Crystal & Case & Method & Remark & Result \\
\hline
amorphous InGaZnO4 (cooled at 270 K/ps) & O atom (neighbours Ga at 1.95 Å (which has 4 O), Ga at 1.99 Å (5 O), Zn at 2.01 Å (4 O), In at 2.23 Å (5 O)), defect-free, quenched sample 4, 1 eV broadening, energy scale calibrated to ZnO's measured peak & LAK with a full core hole on r2SCAN geometries & not checked against measurements; a learned potential made the glass & O K-edge absorption cross section at the 1st of 3 peaks 0.99 Mb; σ_abs at O K-edge peak 2 of 3 0.83 Mb; absolute height of the 3rd of 3 oxygen K-edge absorption peaks 0.37 Mb \\
methylated amorphous SiO2 with 2.8 Si-CH3/nm² and 1.4 OH/nm² (model of SiOCH) & reaction Ru(cymene)(chd) → Ru(cymene)* + chd (Ru(cymene)(chd) = (1,3-cyclohexadiene)(p-cymene)ruthenium), simulation cell cross-section 1.45 nm² & r2SCAN+rVV10 & this method missed its lab check on barriers; a higher saddle may lie on the way; a lower path may exist; one patch of a glass that a learned potential made; the slab may have a lower form & barrier height measured from the adsorbed state 3.72 eV; TS energy relative to separated reactants 2.79 eV \\
unsupported (100) nanosheet comprising 6 cationic layers of orthorhombic Pca21-HfO2 & P ∥ c, 4 H2O(ads) per face, 25 Å² cell & r2SCAN on r2SCAN+rVV10 geometries & the same calculation in r2SCAN+rVV10 missed its lab check & surface formation energy (mean of both faces, relative to the crystal and free H2O at 0 K) -1.00 J/m2; average adsorption energy E_ads per H2O molecule, referenced to the clean slab (negative if favourable) -1.066 eV \\
water-solvated Ge(GeH3)2F-GeH3 & prior to attack on the bond marked by the dash & ωB97M-V/SMD//B3LYP-D4 & - & bond order (Wiberg) of the Ge–Ge linkage to the departing fragment 0.96; IAO-derived charge of the germanium center 0.51 e; IAO partial charge of the leaving germanium atom 0.28 e; orbital energy of the HOMO -9.252 eV; LUMO level (possibly a diffuse orbital) 0.927 eV \\
originally adsorbate-free bixbyite In2O3(111) following oxygen-to-chlorine exchange (5.1 O removed per nm², 2 Cl added per O removed) & reaction O(surface) + 2 HCl(g) → 2 Cl(surface) + H2O(g), 1.78 nm^2 surface supercell & (RPA+rSE)@PBEsol//r2SCAN+rVV10 & not checked against measurements; a rebuilt layer, which a real surface needn't reach & average reaction energy from zero to this coverage -1.66 eV \\
Al(CH3)3Cl* + MoO2Cl* → Al(CH3)2Cl* + MoO2(CH3)Cl* on Mo(321) & - & r2SCAN+rVV10//rev-vdW-DF2 & this method puts whole depositions too far uphill & reaction energy with each species adsorbed separately -0.94 eV \\
Σ3 (110) twist grain boundary in CsCl-type RuAl & - & r2SCAN & not checked against measurements & work of separation, W_sep 4.20 J/m2 \\
chlorine substituting for oxygen in amorphous Ga2O3 & charge +1, as a chloride ion, with Cl bonded to Ga at 2.31 Å, Ga at 2.43 Å, Ga at 2.43 Å & r2SCAN & a learned potential made the glass & highest harmonic vibrational frequency of the defect atoms (host fixed) 298 cm-1; Bader effective charge of that Cl -0.62 e \\
indium zinc oxide (amorphous, 5 In per 1 Zn) & In atom (with a share of the trapped electrons; neighbours O at 2.05, 2.24, 2.27 and 2.31 Å; nearest metal In at 3.12 Å; 1.84 Å from the defect) at an O vacancy (charge 0; the missing O was bonded to 3 In and 1 Zn; nearest metals In at 1.8 Å, Zn at 2.4 Å, In at 2.6 Å, In at 2.7 Å and In at 3.0 Å) & r2SCAN & such values missed their lab check, which had only other elements; a learned potential made the glass; it may ionize in a larger cell & ¹¹⁵In C_Q -193 MHz; EFG asymmetry parameter η 0.71 \\
monoclinic (P21/c) HfO2 with La on 6.25% of the cation sites, Al on 6.25% of the cation sites and compensating vacancies on 3.12% of the O sites & stress-free, one quasi-random Hf28La2Al2O62 cell & HSE06 & not checked against measurements & calculated energy band gap (counting any defect levels) 5.78 eV \\
gaseous AsOBr & name: bromooxoarsenic & ωB97M-V//ωB97X-D3(BJ) & - & O 2p character of the vertically ionized orbital 55 %; Br 4p character of the vertically ionized orbital 29 %; As 4s character of the vertically ionized orbital 7 %; As 4p character of the vertically ionized orbital 7 %; RMS radius of the vertically ionized orbital 1.9 angstrom \\
Bi-doped monoclinic HfO2 (P21/c) with Bi on 6.25% of cation sites and charge-compensating vacancies on 1.56% of O sites & zero stress, one Hf30Bi2O63 special quasirandom structure (SQS) & r2SCAN & not checked against measurements & mean optical dielectric constant 4.65 \\
V,N-codoped polar orthorhombic HfO2 (Pca2₁) with V on 3.12% of cation sites and N on 1.56% of anion sites & zero stress, single Hf31VO63N SQS cell, homogeneous polarization switching with polar and spacer layers interchanged & r2SCAN+rVV10 & not checked against measurements & energy barrier for polarization reversal 78.3 meV per formula unit; end-point energy difference of the switching path (final minus initial) at fixed dopant arrangement 10.6 meV per formula unit; ferroelectric polarization Ps along c, half of the total reversal 2P_s 51.4 μC cm⁻² \\
gaseous SnF4⁺ & doublet, cation of: tin tetrafluoride & ωB97X-D3(BJ) & - & Hirshfeld charge of the tin atom 1.25 e; least positive Hirshfeld charge at a single F center -0.14 e; Hirshfeld charge of the most positive fluorine atom 0.02 e; Hirshfeld spin population on the Sn atom -0.01; lowest integrated spin density on a single F atom (Hirshfeld partitioning) -0.01; highest F Hirshfeld spin population 0.51 \\
O-vacancy defect near the interface of an amorphous SiO2 film on amorphous InGaZnO4 (model #2) & z = 0.5 Å into a-SiO2 (z = 0 at interface 2), bonding neighbors: 1 Si, 2 Zn & r2SCAN & one site in one model; includes a wider rearrangement of the stack; not converged with the cell's size; the same calculation in HSE06 missed its lab check & effective correlation energy U_eff at charge state +1 -0.95 eV \\
H-covered diamond(111) & neutral Ge atom on C's site, slab area 0.88 nm² per cell & r2SCAN+rVV10 & its k-points omit Γ, so the gap may be too wide & highest occupied level of the slab (with Ge in the top atomic layer, relative to vacuum) -3.65 eV; lowest unoccupied level of the slab (with Ge in the top atomic layer, relative to vacuum) -0.58 eV; highest occupied level of the slab (with Ge in the second atomic layer, relative to vacuum) -3.64 eV; lowest unoccupied level of the slab (with Ge in the second atomic layer, relative to vacuum) -0.52 eV \\
the gas-phase dissociation BH3(thf) → BH3 + THF & thf: tetrahydrofuran & B2GP-PLYP-D3(BJ)//ωB97X-D3(BJ) & not checked against measurements & BDE at 0 K 0.81 eV \\
non-crystalline Al2O3 carrying 7.2 OH per nm² of surface & surface O atom (bonded to H and Al, and to Si of the adsorbate; 0.5 Å below the adsorbate-free surface's top heavy atom) beside intact adsorbed SiBr4, 0.90 nm⁻² coverage & r2SCAN ΔSCF on r2SCAN+rVV10 geometries & its lab check passed, but had no case like this; one small patch, and a learned potential made the glass; the surface is metastable, as it has a lower form; at best metastable, as a reacted form is lower & O 1s XPS binding energy referred to the vacuum level of the surface before adsorption and calibrated to a single measured peak 538.32 eV; binding energy offset of the oxygen 1s photoemission peak from the substrate's own peak 2.28 eV; ΔBE_initial(O 1s) vs. substrate peak 2.00 eV; O 1s core-level shift from the substrate line (final-state part only) 0.28 eV \\
RuH(PF3)* dissociation into RuH* and PF3* on Ru(0001) & - & harmonic transition-state theory on rev-vdW-DF2 & this method missed its lab check on barriers; the barrier may be far too high, as the path may not begin at the reactant's lowest pose; the path may not begin at the reactant's pose; the saddle is mainly another motion than the bond's breaking & common logarithm of the rate constant of the back reaction in s⁻¹ per site, at 300 °C and unit coverages 8.1 \\
(Na, B)-codoped w-ZnO with Na on 4.17% and B on 4.17% of cation sites & no applied stress, one SQS realization with cell contents Zn44Na2B2O48, uniformly poled (one domain) & HSE06 & not checked against measurements & C11 205 GPa; C12 115 GPa; C13 101 GPa; C33 216 GPa; C44 43 GPa \\
clean Cu(111) surface & reaction [CO2]H* + RuO4 → [CO2]ORuO2(OH)* at a full inhibitor layer of HCOOH (bound by HCOOH → CHO2* + ½ H2; 6.7 per nm²), surface cell area 1.48 nm², p = 10 Pa & transition-state theory on optB88-vdW//r2SCAN+rVV10 & not checked against measurements; with estimated vibrations & log10(net TOF / s⁻¹) at 150 °C, without competing reactions 0.7; log10(net TOF / s⁻¹) at 250 °C, without competing reactions -0.4; log10(net TOF / s⁻¹) at 350 °C, without competing reactions -2.2 \\
amorphous In-Ga oxide (In:Ga = 3:1) & In atom (bonded to 5 O; 3.71 Å from the defect) at an O vacancy holding one H (charge +1; as H on metal; the missing O was bonded to 3 In; nearest metals In at 2.0 Å, In at 2.1 Å, In at 2.2 Å, In at 3.7 Å and In at 3.7 Å) & LAK on r2SCAN geometries & such values missed their lab check, which had only other elements; a learned potential made the glass & ¹¹⁵In C_Q 145 MHz \\
Al on Mo's site in a stack of amorphous Al2O3 between Mo(110) electrodes with 6.2 more O per nm² & 1.0 Å from the electrode's outer plane at interface 1, at a site bonded to 6 Mo + 3 O, 8.9×10¹³ per cm² & PBEsol & one site in one model; only its sign was checked against measurements & Δφbn (positive if EWF rises) -0.04 eV \\
short-circuited W(110)/Pca2_1-Hf0.5Zr0.5O2(001)/W(110) heterostructure & film thickness 8 cation layers, ordered cations, bcc W constrained to the film's in-plane lattice, abrupt junctions, one domain, P vs. cubic fluorite, top interface fully La-substituted in its last cation plane and deficient by 1/2 O per cation of that plane, P toward the bottom electrode & HSE06 band edges on the r2SCAN+rVV10 line-up & this method missed its lab check & conduction-band offset from the electrode Fermi level (P away from the interface) 2.70 eV; n-type Schottky barrier with polarisation pointing towards the interface 2.35 eV; EF − EV at the interface that the polarisation points away from 3.07 eV; Schottky barrier for holes ΦBp (P toward the contact) 3.41 eV \\
gas-phase reaction WCl6 → WCl5 + Cl & - & r2SCAN-D4//PBE0-D3(BJ) & spin-orbit coupling is treated only roughly & reaction enthalpy ΔrH at T = 298 K 240.9 kJ mol⁻¹ \\
hydrogen-covered 2×1 silicon (001) surface & band of the bend of GeH bonded to B, Ge and two Si (2 modes per cell) at the reacting site after the step BH3(g) + H* → BH2* + H2(g) (at a surface Ge atom next to Ge), supercell cross-section 2.4 nm² & rev-vdW-DF2 & not checked against measurements; the product may have lower forms & out-of-plane IR intensity per cell 0.4 km/mol \\
self-trapped holes (a peroxide at charge +2) in amorphous In-Ga oxide (In:Ga = 1:2) & on atoms within a few Å of an O site at the top of the valence band, originally bonded to Ga at 1.84 Å, Ga at 1.87 Å, Ga at 1.89 Å, Fermi level at the conduction band minimum, against the perfect film & r2SCAN & a learned potential made the glass; not checked against measurements, and a related check on crystals missed; one site in one model & E_f (q = +2) 3.63 eV \\
monoclinic ZrO2(-111) hydroxylated to 4.5 bridged OH groups/nm² & surface Zr atom (bonded to 6 O, and to S of the adsorbate; 1.7 Å below the adsorbate-free surface's top heavy atom) beside reacted EtSH (split into C2H5S (on Zr) and H (on O)), 0.75 nm⁻² coverage & HSE06 ΔSCF on r2SCAN+rVV10 geometries & its lab check passed, but had no case like this; its calibration, in a metal, may not carry over; other products may be lower; less sure for a transition metal in a compound & Zr 3d5/2 XPS binding energy referred to the vacuum level of the surface before adsorption and calibrated to a single measured peak 185.90 eV \\
clean (2×2)-reconstructed GaAs(111)A surface & reaction CBr4(g) → CBr3* + Br* (dissociative adsorption; CBr3 goes to the As atom and Br to the Ga atom) at two bonded surface atoms (bare Ga and bare As), periodic surface cell, 1.66 nm² & HSE06-D3(BJ)//r2SCAN+rVV10 & r2SCAN+rVV10 missed its lab check on barriers; its electronic state is in doubt; other bonds change too & reverse barrier 1.51 eV \\
neutral Rh atom interacting with a neutral Te atom in vacuum & projectile: Te, target: Rh at rest, energy: lab frame, scattering: classical, potential: repulsive part, state: lowest found & scalar-relativistic r2SCAN & not checked against measurements & Sn at 224 eV 589 eV Å²; Sn at 672 eV 1160 eV Å²; Sn at 2240 eV 2170 eV Å²; Sn at 6720 eV 3550 eV Å² \\
hexagonal GaN & aluminum in an interstitial position (Al(i)), each chemical potential set to the energy per atom of the pure element & rev-vdW-DF2 with HSE06 band edges & a lower state may be missing; an unsure finite-size correction; not checked against measurements & defect formation enthalpy with the Fermi energy at midgap 3.57 eV; defect charge state q (EF at midgap) 3 e \\
indium zinc oxide (amorphous, 1 In per 3 Zn) & Zn atom (with a share of the trapped electrons; neighbours O at 1.95 and 1.96 Å; nearest metal In at 2.72 Å; 1.53 Å from the defect) at an O vacancy holding one H (charge -1; as H on metal; the missing O was bonded to 1 In and 3 Zn; nearest metals Zn at 1.5 Å, Zn at 2.0 Å, Zn at 2.1 Å, In at 2.1 Å and In at 3.5 Å) & HSE06 ΔSCF on r2SCAN geometries & not checked against measurements; a learned potential made the glass; it may ionize in a larger cell; metals trap two of the electrons, and in HSE06 such forms are almost never as stable as charge +1; without the cell's charged background, about 0.2 eV higher per unit of positive charge & Zn 2p core-level binding energy shift relative to the Zn average in the defect-free film 0.23 eV \\